First-principles data

Q: What does PBEsol + dilute-defect thermodynamics give for Ca1 Si2 (space group R-3m, rhombohedral) (Si-rich by 0.2 at.%) (remark: the same calculation in r2SCAN missed its lab check on diffusion in compounds; a lower path may exist)?
A: The c-axis effective activation energy for diffusion mediated by Ca vacancies at 300 °C, E_f + Em is 5.39 eV, the c-axis effective activation energy for diffusion mediated by Si vacancies at 300 °C, E_f + Em is 5.83 eV, the effective Ea of diffusion by the divacancy mechanism at 300 °C, c direction, sum of formation and migration energies is 4.93 eV and the apparent activation energy for diffusion parallel to c by the Ca interstitial mechanism at 300 °C, formation and migration energies combined is 7.31 eV.

Q: What does r2SCAN+rVV10 give for NH₂ on the bare nickel (111) surface (molecularly adsorbed at 1.20 per nm²)?
A: The net Bader charge of the adsorbate is -0.40 e, the work function change upon adsorption is -0.48 eV and the unsigned net spin moment of the adsorbate by Hirshfeld population analysis is 0.06 Bohr magnetons.

Task: estimate the ωB97M-V//ωB97X-D3(BJ) result for SiFI₂⁻(g) → SiI₂(g) + F⁻(g) (remark: not checked against measurements).
Answer: ΔE_diss(0 K) 4.49 eV

Q: What does LAK on r2SCAN geometries give for an In atom (neighbours O at 2.12, 2.13, 2.19, 2.22 and 2.26 Å; nearest metal Ga at 2.98 Å; 2.14 Å from the defect) at an O vacancy (charge +1; the missing O was bonded to 3 In; nearest metals In at 2.1 Å, In at 2.1 Å, In at 2.1 Å, Ga at 3.5 Å and In at 3.8 Å) in amorphous indium gallium zinc oxide with an atomic ratio of In:Ga:Zn = 3:1:1 (remark: a learned potential made the glass; this form is never the stable one in HSE06)?
A: The integrated s spin density within the atom's PAW sphere is 0.025 electrons, the atomic p spin population (PAW sphere) is 0.024 electrons and the d spin density integrated over the atom's PAW sphere is 0.006 electrons.